{"formula": "gaseous Ta(SH)4", "case": "name: tetrakis(sulfanyl)tantalum", "xc": "B2GP-PLYP-D3(BJ)//ωB97X-D3(BJ)", "remark": "not checked against measurements", "IE_v [eV]": 7.17, "ionization energy (adiabatic) [eV]": 6.70}
{"formula": "gaseous ReBr", "case": "name: rhenium monobromide", "xc": "CCSD(T)//ωB97X-D3(BJ)", "remark": "not checked against measurements; a ground state's spin is unsure", "IE_v [eV]": 7.92, "ionization energy (adiabatic) [eV]": 7.71, "VEA [eV]": 1.86, "EA_adiab [eV]": 1.92}